1. LiVSiS₃ in P3̄1m, #162: r2SCAN+rVV10 largest atomic magnetic moment 2.34 μB, saturation magnetisation μ_0M_s 0.00 T, energy by which FM order is favored over the best competing order -175 meV per magnetic atom
2. K₂V(PO₄)₂ in P3̄, #147: r2SCAN+U (remark: the magnetic order is undecided) largest atomic magnetic moment 0.83 μB, saturation magnetisation μ_0M_s 0.06 T, energy by which FM order is favored over the best competing order 0.0 meV per magnetic atom
3. Fe₆B₅C in Amm2, #38: r2SCAN largest atomic magnetic moment 2.36 μB, saturation magnetisation μ_0M_s 1.51 T, spin polarization ratio at the Fermi energy (absolute value) 26 %, energy by which FM order is favored over the best competing order 36.3 meV per magnetic atom
4. La4Mg7Ge6 in C2/m: r2SCAN largest atomic magnetic moment 0.13 μB, saturation magnetisation μ_0M_s 0.03 T, spin polarization ratio at the Fermi energy (absolute value) 26 %
5. VSiO(PO4)2 in P4/ncc: r2SCAN+U (remark: the magnetic order is undecided) largest atomic magnetic moment 0.73 μB, saturation magnetisation μ_0M_s 0.00 T, energy by which FM order is favored over the best competing order 0.0 meV per magnetic atom
6. Ti₇V₈BO₂₈ in P1, #1: r2SCAN+U (remark: the magnetic order is undecided) largest atomic magnetic moment 1.53 μB, saturation magnetisation μ_0M_s 0.16 T, energy by which FM order is favored over the best competing order -7 meV per magnetic atom
7. Li₂ZnFe₂(AsO₃)₂(OH)₂ in C2/m, #12: r2SCAN+U largest atomic magnetic moment 3.40 μB, saturation magnetisation μ_0M_s 0.00 T, energy by which FM order is favored over the best competing order -10.6 meV per magnetic atom
8. La₂EuO₂ in I4/mmm, #139: r2SCAN largest atomic magnetic moment 7.45 μB, energy by which FM order is favored over the best competing order -8 meV per magnetic atom
9. SrLaCuO₄ in I4mm, #107: r2SCAN largest atomic magnetic moment 0.77 μB, saturation magnetisation μ_0M_s 0.00 T, energy by which FM order is favored over the best competing order -153 meV per magnetic atom
10. Fe₈AuB₈ in Pmmn, #59: r2SCAN (remark: the magnetic order is undecided) largest atomic magnetic moment 2.06 μB, saturation magnetisation μ_0M_s 1.23 T, spin polarization ratio at the Fermi energy (absolute value) 47 %, energy by which FM order is favored over the best competing order 0.0 meV per magnetic atom
11. TiFe₄₀Zn₇ in Cm, #8: r2SCAN (remark: the magnetic order is undecided) largest atomic magnetic moment 2.86 μB, saturation magnetisation μ_0M_s 2.07 T, spin polarization ratio at the Fermi energy (absolute value) 57 %
12. Hf₂MnCo₃ in R3̄m, #166: r2SCAN largest atomic magnetic moment 2.79 μB, saturation magnetisation μ_0M_s 0.75 T, spin polarization ratio at the Fermi energy (absolute value) 21 %, energy by which FM order is favored over the best competing order 57 meV per magnetic atom
13. Ni₅Cu₇ in Cmmm, #65: r2SCAN (remark: the magnetic order is undecided) largest atomic magnetic moment 0.59 μB, saturation magnetisation μ_0M_s 0.20 T, spin polarization ratio at the Fermi energy (absolute value) 49 %, energy by which FM order is favored over the best competing order 2 meV per magnetic atom
14. Fe₃Co₇ in Cmmm, #65: r2SCAN largest atomic magnetic moment 3.05 μB, saturation magnetisation μ_0M_s 2.28 T, spin polarization ratio at the Fermi energy (absolute value) 61 %, energy by which FM order is favored over the best competing order 61 meV per magnetic atom [experiment: Fe3Co7 (Im-3m): saturation magnetisation = 1.933 T (298 K)]
15. TmMnFe₅Sn₆ in Cmm2, #35: r2SCAN (remark: 4f moments left out) largest atomic magnetic moment 3.44 μB, saturation magnetisation μ_0M_s 0.00 T, spin polarization ratio at the Fermi energy (absolute value) 0.00 %, energy by which FM order is favored over the best competing order -15 meV per magnetic atom
16. Ca₄Pb₄FeAl₃V₄O₂₄ in P4̄3m, #215: HSE06 largest atomic magnetic moment 3.98 μB, saturation magnetisation μ_0M_s 0.00 T, energy by which FM order is favored over the best competing order -27 meV per magnetic atom
17. Ag₈Hg₄Sn₃MoTe₈Se₈ in C2, #5: r2SCAN+rVV10 largest atomic magnetic moment 1.20 μB, saturation magnetisation μ_0M_s 0.00 T, energy by which FM order is favored over the best competing order -18 meV per magnetic atom
18. Ti₁₅WO₃₂ in Fmmm, #69: r2SCANh (remark: the magnetic order is undecided) largest atomic magnetic moment 0.60 μB, saturation magnetisation μ_0M_s 0.05 T
19. W₂CoSn in I4/mmm, #139: r2SCAN largest atomic magnetic moment 1.59 μB, saturation magnetisation μ_0M_s 0.35 T, spin polarization ratio at the Fermi energy (absolute value) 23 %, energy by which FM order is favored over the best competing order 5 meV per magnetic atom
20. YMnTi₂O₆ in P4₂/nmc, #137: r2SCAN (remark: the magnetic order is undecided) largest atomic magnetic moment 4.04 μB, saturation magnetisation μ_0M_s 0.11 T, spin polarization ratio at the Fermi energy (absolute value) 96 %, energy by which FM order is favored over the best competing order -4 meV per magnetic atom
21. Ni₈CrGe₇Te₈O₄₈ in P312, #149: r2SCAN+U (remark: the magnetic order is undecided) largest atomic magnetic moment 1.76 μB, saturation magnetisation μ_0M_s 0.09 T, energy by which FM order is favored over the best competing order -8 meV per magnetic atom
22. CoRh₄Cd₂SiB₂ in P4/mbm, #127: r2SCAN largest atomic magnetic moment 0.64 μB, saturation magnetisation μ_0M_s 0.04 T, spin polarization ratio at the Fermi energy (absolute value) 18 %, energy by which FM order is favored over the best competing order 4 meV per magnetic atom
23. Ce₂Ir₃Al₉ in Cmcm, #63: r2SCAN largest atomic magnetic moment 0.71 μB, saturation magnetisation μ_0M_s 0.00 T, spin polarization ratio at the Fermi energy (absolute value) 0.00 %, energy by which FM order is favored over the best competing order -13 meV per magnetic atom
24. Ru₅Os₃PdPt in R3̄m, #166: HSE06+D3 largest atomic magnetic moment 0.40 μB, saturation magnetisation μ_0M_s 0.07 T